When KMgBiI6 (P312) (+1.5% biaxial strain in the (0001) plane, other dimensions held) is calculated with r2SCAN+rVV10, the strain-induced change in total energy is 2.513 meV/atom and the mean in-plane normal stress in the tension-positive convention is 0.627 GPa. When alpha-germanium monoselenide (Pnma) (under biaxial strain of -1.5% in the (001) plane) is calculated with rev-vdW-DF2, the strain-induced change in total energy is 1.371 meV/atom and the mean in-plane normal stress in the tension-positive convention is -0.641 GPa. We ran r2SCAN on BeTe (F-43m) (+6.75% shear strain between [110] and [001]) and found that its strain-induced change in total energy is 16.85 meV/atom and its τ is 3.530 GPa. We ran MACE-MPA-0 (machine-learned potential) on trigonal Sr3MgFe2O9 (P-3m1) ((0001) in-plane biaxial strain of -4.5%, no out-of-plane cell relaxation) and found that its strain-induced change in total energy is 47.67 meV/atom and its mean in-plane normal stress in the tension-positive convention is -15.51 GPa. We ran PET-OMat-S (machine-learned potential) on CaSb (P63/mmc) (+4.5% biaxial strain in the (0001) plane, other dimensions held) and found that its strain-induced change in total energy is 33.37 meV/atom and its mean in-plane normal stress in the tension-positive convention is 3.030 GPa. We ran vdW-DF2 on cubic cobalt monogermanide (under biaxial strain of -3.6% in the (001) plane) and found that its strain-induced change in total energy is 11.00 meV/atom and its mean in-plane normal stress in the tension-positive convention is -3.854 GPa. When chalcopyrite silver indium telluride (under biaxial strain of +1% in the (100) plane) is calculated with PBEsol, the strain-induced change in total energy is 0.840 meV/atom and the mean in-plane normal stress in the tension-positive convention is 0.408 GPa. We ran mBEEF on cubic TiTaFeCo (F-43m) (under biaxial strain of -3% in the (001) plane) (remark: doubtful) and found that its strain-induced change in total energy is 27.49 meV/atom and its mean in-plane normal stress in the tension-positive convention is -10.25 GPa.